Computed values

We ran vdW-DF-cx on V substituting for Sn in Ta2SnO6 in C2/c (1 in 4) and found that its theoretical gap between filled and empty levels is 0.558 eV.
We ran GFN1-xTB (tight binding) on Pb substituting for Sn in SnGe5Si2 in Pmm2 (1 in 4) and found that its theoretical gap between filled and empty levels is 0.000 eV.
We ran DFT-LDA on Bi substituting for Ti in TiS2 in I41/amd (1 in 8) and found that its theoretical gap between filled and empty levels is 0.000 eV.
We ran r2SCAN meta-GGA on a neutral Ca vacancy (VCa) (6-fold site) in rhombohedral calcium rhodium silver oxide (Ca<sub>2</sub>Rh<sub>3</sub>AgO<sub>8</sub>) in R3m (56-atom cell) (remark: doubtful: the run may have ended in a false, metastable or unconverged electronic or spin state) and found that its theoretical gap between filled and empty levels is 0.026 eV.
When a neutral Zn antisite on the Te site (ZnTe) (site 2 of 6) in orthorhombic cadmium zinc telluride (Cd<sub>3</sub>Zn<sub>5</sub>Te<sub>8</sub>) in Pmm2 (32-atom cell) is calculated with HSE06 hybrid DFT, the theoretical gap between filled and empty levels is 0.000 eV.
We ran HSE06+D3(BJ) on triclinic Zr<sub>3</sub>PTe<sub>14</sub> in P1 (close pair) and found that its theoretical gap between filled and empty levels is 0.000 eV.
We ran GFN1-xTB (tight binding) on a Pb substitutional on Sn (PbSn) (site 1 of 2) in monoclinic Sn<sub>2</sub>GeSi<sub>11</sub> in Cm (1 in 6) and found that its theoretical gap between filled and empty levels is 0.000 eV.
When a Sb substitutional on S (SbS) (site 3 of 3) in wurtzite-stannite Cu<sub>2</sub>HgSiS<sub>4</sub> (1 in 16) is calculated with r2SCAN meta-GGA, the theoretical gap between filled and empty levels is 0.117 eV.
When a neutral Te antisite on the Pb site (TePb) (site 1 of 5) in orthorhombic Pb<sub>5</sub>CdSe<sub>3</sub>Te<sub>3</sub> in Pmm2 (24-atom cell) is calculated with DFT (PBEsol), the theoretical gap between filled and empty levels is 0.000 eV.
When a Nb substitutional on Sb (NbSb) in orthorhombic CuSbS in Pnma (1 in 8) is calculated with r2SCAN+D3(BJ), the theoretical gap between filled and empty levels is 0.000 eV.
We ran DFT-LDA on Ga3Al5As6Sb2 in R3m and found that its theoretical gap between filled and empty levels is 0.000 eV.
When a neutral As vacancy in CrAs2 in Pnn2 (36-atom cell) is calculated with HSE06 hybrid DFT (remark: doubtful: the moment doesn't fit the electron count, so bands are partly filled on this k-mesh), the theoretical gap between filled and empty levels is 0.000 eV, the net spin moment of the cell is 0.750 μB and the largest spin moment on one atom is 3.286 μB.
We ran DFT-LDA on a neutral Se vacancy (VSe) (site 5 of 5) in trigonal hafnium titanium selenide (Hf<sub>4</sub>TiSe<sub>10</sub>) in P-3m1 (45-atom cell) and found that its theoretical gap between filled and empty levels is 0.000 eV.
We ran HSE06 hybrid DFT on a Ca substitutional on Cu (CaCu) in stannite copper cadmium germanium selenide (1 in 8) and found that its theoretical gap between filled and empty levels is 0.000 eV.
We ran r2SCAN+D3(BJ) on a Sb substitutional on S (SbS) (site 1 of 5) in trigonal Mo<sub>4</sub>S<sub>5</sub>Se<sub>3</sub> in P3m1 (20% Sb) and found that its theoretical gap between filled and empty levels is 0.000 eV.
When a Ga substitutional on Ge (GaGe) in tetragonal HfGeS in P4/nmm (1 in 8) is calculated with r2SCAN meta-GGA, the theoretical gap between filled and empty levels is 0.000 eV.